Calculated properties

formula, symmetry, method, calculated onset above band gap [eV], onset of direct absorption at 10 per μm [eV], direct absorption at 589 nm [per μm], efficiency of an ideal solar cell 0.5 μm thick by direct absorption [%]
RbKAgF6, "Cm, No. 8", r2SCAN shifted to the HSE06 gap, 0.33, 2.67, 0.00, 8.9